Simulation summary

Calculations on tetragonal O in P42/mnm, #136 (at 6 GPa) with rev-vdW-DF2 yield a computed E_gap of 0.00 eV.
With DFT-HSE06, we obtain for orthorhombic Ba2SnSb2 in Immm, #71 (on the lattice of Ba2SnBi2) a computed E_gap of 0.00 eV.
With LAK, we obtain for CaRhSe3 in Cmcm (+2% biaxial strain in the (001) plane) a computed E_gap of 0.00 eV.
Calculations on monoclinic PbMgSeTe in P2/m, #10 with DFT-r2SCAN yield a computed E_gap of 0.59 eV.